Simulation summary

Crystal  Space group  Theory  Result
HfRhZn$_2$  Pmmn, orthorhombic  r²SCAN  Hf 5d orbital occupancy per atom 3.5; E$_F$-referenced center of mass of the occupied Hf 5d partial DOS -2.65 eV; Rh 4d orbital occupancy per atom 8.5; E$_F$-referenced center of mass of the occupied Rh 4d partial DOS -2.78 eV; Zn 3d orbital occupancy per atom 9.9; E$_F$-referenced center of mass of the occupied Zn 3d partial DOS -7.57 eV
BaCu$_3$S$_3$  Pm$\bar{3}$n, cubic  r²SCAN  volume per atom 19.3 Å³/atom
TiTaNbW  F$\bar{4}$3m, cubic  r²SCAN  avg. Bader charge (Ti) 1.01 e; avg. Bader charge (Ta) 0.04 e; avg. Bader charge (Nb) 0.33 e; avg. Bader charge (W) -1.39 e
Na6CoCl8  R-3m  r²SCAN+U shifted to the HSE06 gap  refractive index in the long-wavelength limit 1.60; electronic part of the relative permittivity (ε$_{el}$) 2.56; n at 589 nm 1.62; Abbe number V$_d$ 47; photon energy at which the direct absorption coefficient reaches 1 μm⁻¹ 5.18 eV; calculated onset energy in excess of the band gap E$_g$ 0.55 eV
Cu$_{12}$GaGe$_3$  P4/mmm, tetragonal  r²SCAN  absorptive part of the interband relative permittivity at 3 eV 8.1; absorptive part of the interband relative permittivity at 5 eV 7.1
Hg2BrCl  I4mm  r²SCAN+SOC  valence-band spin splitting 20 meV; conduction band spin-splitting energy 0.00 meV
YCu$_2$As$_2$O$_4$Te$_2$  C2/m, monoclinic  r²SCAN  R(450 nm) 34 %; R(550 nm) 33 %; R(633 nm) 27 %; R(650 nm) 25 %
Cd$_4$Al$_6$PoO$_{12}$  I$\bar{4}$3m, cubic  r²SCAN  DOS effective mass m$_d$* of the conduction band 0.33 m_e; effective conduction band density of states (300 K) 4.8e+18 cm⁻³; ΔE to next CB 2.58 eV; hole mass 11 m_e; m$_h$* (DOS) 27 m_e; valence-band effective DOS at 300 K 3.5e+21 cm⁻³